First-principles data

| formula | space group | case | functional | remark | heat of formation [eV per atom] | measured |
|---|---|---|---|---|---|---|
| Al3 Cu5 Ru4 | P3m1 | - | HSE | - | -0.15 | - |
| Hg1 Li2 S1 Se3 Si1 | P1 | P1 ordered phase, 50% dissimilar pairs | PET-OMat-S (machine-learned potential) | - | -0.75 | - |
| Mn4 S1 Se3 | Amm2 | - | r²SCAN | not the ground state; doubtful | -0.92 | - |
| C₁₄H₁₀In₂Cl₄O₄ | P1̄ | - | LDA | doubtful: it includes the strain energy of another functional's geometry | -0.49 | - |
| Al3 In3 P5 Sb1 | P3m1 | - | TM | doubtful: it includes the strain energy of another functional's geometry | -0.22 | - |
| Fe1 Ru7 | Fm3̄m | - | PET-OMat-S (machine-learned potential) | - | 0.15 | - |
| Pd1 Pt1 Sc2 | P4/mmm | - | GGA-PBEsol | - | -1.07 | - |
| In5 N4 P1 | I4̄m2 | - | MACE-MPA-0 (machine-learned potential) | - | 0.06 | - |
| Ag2 Al1 Ga1 S1 Te3 | P1 | - | GGA-PBEsol | - | -0.33 | - |
| Ge2 Hg2 P1 Sb3 | C2 | - | MACE-MPA-0 (machine-learned potential) | - | 0.11 | - |
| Al1 Cu3 In2 Y3 | Amm2 | Amm2 ordered phase, 33% dissimilar pairs | MACE-MPA-0 (machine-learned potential) | - | -0.44 | - |
| Ba1 Pt1 Si1 | P2₁3 | - | r²SCAN | - | -1.08 | - |
| Sb6 Sc1 Y5 | C2/m | - | PET-OMat-S (machine-learned potential) | - | -1.12 | - |
| TiVPtS6 | Cm | - | vdW-DF-cx | doubtful: it includes the strain energy of another functional's geometry | -0.99 | - |
| As1 Bi1 Ca1 O6 | P312 | - | RPA@r²SCAN | - | -1.73 | - |
| cubic strontium nickelate | - | - | r²SCAN | - | -1.74 | - |
| Cu1 Ge2 Pd1 Sr1 | I4̄m2 | - | OFR2 | doubtful: it includes the strain energy of another functional's geometry | -0.54 | - |
| copper germanium sulfide | Imm2 | - | HSE | doubtful: it includes the strain energy of another functional's geometry | -0.40 | Cu2GeS3 (Cc): formation enthalpy = -213.7 kJ/mol (298 K, EMF) |
| Al1 La3 O9 Y2 | P3m1 | - | HSE | - | -3.31 | - |
| Cr1 Pt12 | Im3̄ | - | SevenNet-l3i5 (machine-learned potential) | not the ground state | -0.06 | - |
| Ba2 Bi1 O6 Ru1 | Fm3̄m | - | r²SCAN+rVV10 | not the ground state; doubtful: it includes the strain energy of another functional's geometry | -2.15 | - |
| Cl6 Cu1 Li3 | R3 | - | HSE | - | -1.24 | - |
| Ag2 Ba1 Ge1 Se2 Te2 | Fmm2 | - | GGA-PBEsol | - | -0.57 | - |
| Pt2 Se3 Te3 Ti1 | P3m1 | - | optB88-vdW | - | -0.47 | - |